Pt2GeSi in Pmn21, (100) surface, 9.1 Å film; AM05 (remark: doubtful: it includes the strain energy of another functional's geometry); surface energy 1.4 J/m2
wurtzite InP in P63mc, (10-10) surface, 14.6 Å film; PBEsol (remark: doubtful: it includes the strain energy of another functional's geometry); surface energy 0.6 J/m2; vs expt.: InP (F-43m): surface energy = 0.86 J/m² (single crystal, (110) face, indentation bend fracture)
ZrTiN2 in P4/mmm, No. 123, (110) slab, 4.4 Å film; PET-OMat-S (machine-learned potential); surface energy 1.1 J/m2
Pd in Fm-3m, (111) surface, 11.2 Å film; PBEsol; surface energy 1.8 J/m2; vs expt.: Pd (fcc, Fm-3m): mean surface energy = 2.1 J/m²
Al4PAsSb2 in R3m, (11-20) surface, 10.5 Å film; MACE-MPA-0 (machine-learned potential); surface energy 0.5 J/m2
monoclinic NaOH, (010) slab, 10.1 Å film; SevenNet-l3i5 (machine-learned potential) (remark: doubtful); surface energy 0.4 J/m2
corundum-type Ga2O3, (0001) slab, 6.7 Å film; CHGNet 0.3.0+D3(BJ) (machine-learned potential); surface energy 0.9 J/m2
ScAg2 in I4/mmm, (110) surface, 12.6 Å film; PET-OMAD-S (machine-learned potential); surface energy 1.2 J/m2
CsLuS2 in P63/mmc, (11-20) surface, 3.9 Å film; PET-OMAD-S (machine-learned potential); surface energy 0.3 J/m2
Sn2SSe in Pmn2_1, No. 31, (100) slab, 4.1 Å film; PET-MAD-S 1.6 (machine-learned potential); surface energy 0.3 J/m2
cubic Mg2Ge, (111) slab, 14.7 Å film; PBE (remark: doubtful: it includes the strain energy of another functional's geometry); surface energy 0.6 J/m2
ThSb2 in P4/nmm, No. 129, (100) slab, 4.4 Å film; PBEsol; surface energy 1.0 J/m2
Si3C2Ge in I-4m2, No. 119, (100) slab, 6.5 Å film; PBEsol; surface energy 1.4 J/m2
BaHfS3 in P3m1, (11-20) surface, 4.4 Å film; PBEsol; surface energy 0.2 J/m2
Sn3SeTe2 in C2/m, No. 12, (010) slab, 6.6 Å film; PBEsol; surface energy 0.5 J/m2
cristobalite-like GeSe2 in I-42d, No. 122, (110) slab, 12.2 Å film; PBE (remark: doubtful: it includes the strain energy of another functional's geometry); surface energy 0.4 J/m2
La3ScGe3 in P-6m2, (11-20) surface, 4.7 Å film; vdW-DF2 (remark: doubtful: it includes the strain energy of another functional's geometry); surface energy 0.9 J/m2
La3Sc in Imm2, No. 44, (100) slab, 7.2 Å film; PET-OMAD-S (machine-learned potential); surface energy 0.8 J/m2
VNbS4 in Cmmm, No. 65, (100) slab, 16.4 Å film; SevenNet-0 (machine-learned potential); surface energy 0.1 J/m2
Pd2Au3Ag in C2/m, No. 12, (010) slab, 12.8 Å film; r²SCAN+rVV10 (remark: doubtful: it includes the strain energy of another functional's geometry); surface energy 1.7 J/m2
TaTe4 in P4/mcc, No. 124, (110) slab, 9.2 Å film; LDA (remark: doubtful: it includes the strain energy of another functional's geometry); surface energy 0.4 J/m2
2H-Au, (10-10) slab, 20.2 Å film; EAM (force field); surface energy 1.3 J/m2; vs expt.: Au (fcc, Fm-3m): mean surface energy = 1.4 J/m²
tetragonal YC2, (100) slab, 3.6 Å film; LDA (remark: doubtful: it includes the strain energy of another functional's geometry); surface energy 1.3 J/m2
MgCdSSe in P3m1, (11-20) surface, 4.2 Å film; BLYP (remark: doubtful: it includes the strain energy of another functional's geometry); surface energy 0.3 J/m2